{"compound": "tetragonal PdRuLa₂N", "space_group": "P4/mmm, no. 123", "method": "r2SCAN meta-GGA", "optical reflectivity R at 450 nm [%]": 42, "optical reflectivity R at 550 nm [%]": 53, "optical reflectivity R at 633 nm [%]": 57, "optical reflectivity R at 650 nm [%]": 58}
{"compound": "orthorhombic SnPt₂Y", "space_group": "Cmcm, no. 63", "method": "r2SCAN meta-GGA", "volume per atom [Å3/atom]": 20.2}
{"compound": "orthorhombic FeCoSb₄O₁₂", "space_group": "Cmmm, no. 65", "method": "r2SCAN+U", "electron m* (∥ c) [m₀]": 0.26, "a-axis electron effective mass [m₀]": 0.30, "b-axis electron effective mass [m₀]": 0.31}
{"compound": "monoclinic PuCsH₂F₆", "space_group": "C2/c, no. 15", "method": "r2SCAN shifted to the HSE06 gap", "refractive index at 589 nm nearly parallel to a*": 1.45, "index of refraction at 589 nm for light polarized 10° from the c-axis": 1.47, "n (λ = 589 nm, E at 10° to b)": 1.49}